DFT results

Formula & Symmetry & System & Functional & Result \\
\hline
alpha-Mg₂C₃ & - & under +6.75% shear between [001] and [010] & PBEsol & energy relative to the unstrained cell 4.121 meV/atom; shear stress 1.574 GPa \\
Al₃GaYN₅ & No. 44 & under biaxial strain of +1% in the (100) plane & r2SCAN & energy relative to the unstrained cell 2.883 meV/atom; mean in-plane stress, positive in tension 3.830 GPa \\
hexagonal GaP & - & ε_biax = +3% in the (112̄0) plane, all other strains zero & r2SCAN & energy relative to the unstrained cell 22.85 meV/atom; mean in-plane stress, positive in tension 5.831 GPa \\
In₂ScYN₄ & No. 119 & under biaxial strain of +1.5% in the (001) plane & r2SCAN & energy relative to the unstrained cell 4.506 meV/atom; mean in-plane stress, positive in tension 3.841 GPa \\
V₂MgO₆ & No. 12 & under biaxial strain of +1.6% in the (001) plane & PET-MAD-S 1.6+D3(BJ) (machine-learned potential) & energy relative to the unstrained cell 1.745 meV/atom; mean in-plane stress, positive in tension 1.448 GPa \\
Hf2PtS5Se & P3m1 & -1% uniaxial strain along [1-100] & r2SCAN+D3(BJ) & energy relative to the unstrained cell 1.029 meV/atom; uniaxial stress, positive in tension -1.528 GPa \\
Zn₅HgS₄Te₂ & No. 146 & under +4.5% shear between [112̄0] and [0001] & Stillinger-Weber (force field) & energy relative to the unstrained cell 4.171 meV/atom; shear stress 1.239 GPa \\
GaAgGeSe₄ & No. 82 & -1.2% [100] uniaxial strain & r2SCAN+D3(BJ)-ATM & energy relative to the unstrained cell 0.379 meV/atom; uniaxial stress, positive in tension -0.401 GPa \\
Cd₂MgS₃ & No. 71 & under +3% shear between [010] and [001] & PET-OMat-S (machine-learned potential) & energy relative to the unstrained cell 2.025 meV/atom; shear stress 1.092 GPa \\
CuAgSb & No. 216 & under biaxial strain of -3% in the (001) plane & PET-OMAD-S (machine-learned potential) & energy relative to the unstrained cell 8.552 meV/atom; mean in-plane stress, positive in tension -2.467 GPa \\
SnZnF₆ & No. 148 & under biaxial strain of +1.5% in the (0001) plane & PET-OMat-S (machine-learned potential) & energy relative to the unstrained cell 0.422 meV/atom; mean in-plane stress, positive in tension 0.310 GPa \\
NaGeO6I & P312 & -1% biaxial strain in the (0001) plane & r2SCAN & energy relative to the unstrained cell 2.690 meV/atom; mean in-plane stress, positive in tension -3.495 GPa \\